{"compound": "ZrRhCu", "space_group": "Cmcm", "method": "DFT (r2SCAN)", "Zr 4d electron count per atom (filled states)": 2.9, "centre of gravity of the occupied Zr 4d states with respect to the Fermi energy [eV]": -2.54, "Rh 4d electron count per atom (filled states)": 8.4, "centre of gravity of the occupied Rh 4d states with respect to the Fermi energy [eV]": -2.93, "Cu 3d electron count per atom (filled states)": 9.7, "centre of gravity of the occupied Cu 3d states with respect to the Fermi energy [eV]": -2.99}